{"formula": "AlScN₂", "sg": "Pmc2₁", "xc": "r2SCAN, of the electrons alone, at long wavelengths", "birefringence Δn": 0.082, "n": 2.318}